r2SCAN+rVV10 predicts that AlTaS4 (space group P-6m2) has an average DOS within approximately ±0.4 eV of the Fermi level of 0.627 states/eV per atom.

PBE predicts that GeHf3O8 (space group Amm2) has a formation energy of -3.01 eV atom⁻¹.

vdW-DF2 gives WMoO6 (space group P4mm) (remark: without LO-TO splitting) an ω_max(Γ) of 955 cm⁻¹.

PBE gives Mg2HfZrO6 (space group P4/mmm) a crystallographic density Dx of 5.010 g cm⁻³, a mean NN distance of 2.213 Å, a unit-cell parameter a of 4.094 Å, a c lattice constant of 8.191 Å and an average Mg-site bond length (12 nearest neighbors) of 2.896 Å.

LAK predicts that LuNi4Sn (space group F-43m) (+1% biaxial strain in the (001) plane) has an average DOS within approximately ±0.2 eV of the Fermi level of 0.763 states/eV per atom.

mBJ gives ordered CdSe0.25Te0.75 (space group Cm) (under biaxial strain of +2.4% in the (100) plane) a directionally averaged hole effective mass (harmonic mean) of 0.352 m_e.

GW (G0W0 from PBE) predicts that rock-salt MgS (space group Fm-3m) (at 2.5 GPa) has a calculated energy band gap of 4.26 eV.

r2SCAN+D3(BJ) predicts that SrPbF4 (space group P4/nmm) has a cell volume per atom of 15.9 A^3/atom.

PBEsol predicts that AlInO3 (space group R3c) has a stiffness matrix element C13 of 92.36 GPa, a stiffness matrix element C33 of 250.9 GPa, a stiffness matrix element C44 of 93.60 GPa, a Poisson's ratio (Voigt–Reuss–Hill average) of 0.263, a speed of sound (longitudinal, polycrystalline) of 7.164 km s⁻¹ and a transverse elastic wave velocity in the polycrystal of 4.061 km s⁻¹.

LDA gives ordered Sn0.375Si0.625 (space group P-43m) (remark: doubtful) a me* of 0.17 m_e.

PBEsol predicts that Sb2FeGaO6 (space group R3) (under biaxial strain of -3% in the (0001) plane) has a (0001) out-of-plane strain of 1.321 %.

PET-OMAD-S (machine-learned potential) gives VTi2C2N (space group P-3m1) a softest optical mode frequency at q = 0 (negative if unstable) of 197.5 cm⁻¹.